Simulation summary

MgCd₂Zn₃S₆ [P3m1], arsenic atom occupying a sulfur lattice site (site 3 of 6), 1 in 24 / DFT (r2SCAN) / a 3.939 angstrom / lattice parameter c 19.67 angstrom / average distance from the dopant site to its 4 nearest neighbors 2.516 angstrom / volumetric strain based on volume per atom 0.434 %
marcasite-type nickel diselenide / PBEsol+DMFT / largest screened d-shell local moment in the paramagnetic phase 0.242 μB / max. instantaneous d moment 1.085 μB / mass enhancement factor 1.472
ZrAuZn4 [P6/mmm], Hf substituting for Zr, 1 in 6 / r2SCAN+SOC / density of electronic states g(E) within roughly 0.4 eV on either side of the Fermi level 0.370 states/eV per atom
LiSrP [P-6m2], (11-20) surface, 6.4 Å film / DFT (LDA) (remark: doubtful: it includes the strain energy of another functional's geometry) / surface energy σ 1.00 J m⁻²